DFT results

We ran PBEsol on intermetallic YRuAl2 (space group No. 63) (on the lattice of YCoAl2) and found that its density of electronic states g(E) within roughly 0.2 eV on either side of the Fermi level is 0.641 states/eV per atom.
We ran LDA on CaPb2SnTe4 (space group P4/mmm) (+1.2% biaxial strain in the (001) plane) and found that its computed band gap is 0.60 eV.
When intermetallic MoCu2Ni (space group No. 123) is calculated with HSE12s (remark: doubtful: a missing or small moment may come from starting with too little spin, or none), the density of electronic states g(E) within roughly 0.2 eV on either side of the Fermi level is 0.662 states/eV per atom and the average Fermi velocity is 4.400 10⁵ m/s.
We ran PET-OMAD-S (machine-learned potential) on CdBeSe2 (cadmium beryllium selenide) (space group No. 122) and found that its second-order elastic constant C44 is 37.81 GPa, its polycrystalline Poisson's ratio ν (Hill average) is 0.304, its polycrystalline longitudinal elastic wave velocity vl is 4.313 km s⁻¹, its shear sound speed (polycrystalline) is 2.289 km s⁻¹ and its Debye temperature from elastic constants is 273.1 K.
We ran r²SCAN on Ni7Au (space group Fm-3m) (remark: without LO-TO splitting) and found that its highest-frequency Γ mode without LO–TO splitting is 295 1/cm.
When intermetallic TaNbMoMn (space group No. 44) is calculated with r2SCAN-L, the computed band gap is 0.00 eV.
When ordered Nb0.5Ta0.5Mo2 (space group No. 65) (+3% shear strain between [100] and [001]) is calculated with HISS, the computed band gap is 0.00 eV.
We ran PBEsol on ZnHg3SSeTe2 (space group Cm) and found that its average volume per atom is 28.9 Å³ per atom.
When Au3Sn6BiSb2 (gold tin bismuth antimonide) (space group No. 12) (-0.75% uniaxial strain along [001]) is calculated with PBEsol, the softest optical mode frequency at q = 0 (negative if unstable) is 33.07 1/cm.
We ran r2SCAN+rVV10 on BaGa2H6 (barium gallium hydride) (space group No. 160) and found that its computed band gap is 3.05 eV.
When ordered Ga0.2Al0.8As (space group No. 119) is calculated with SCAN, the harmonic average of the effective mass of holes over crystal directions is 0.231 m0.
We ran HSE06 on Hf3ZrC2N2 (space group P4/mmm) and found that its computed band gap is 0.00 eV.